tetragonal lead titanium tantalum oxide (Pb2TiTaO6) [P4/mmm] by revPBE -> density of states within about 0.4 eV of the Fermi level 0.283 states/eV per atom
tetragonal niobium diarsenide (NbAs2) [I4/mmm], (110) slab, 9.6 Å slab by PBEsol -> work function 4.31 eV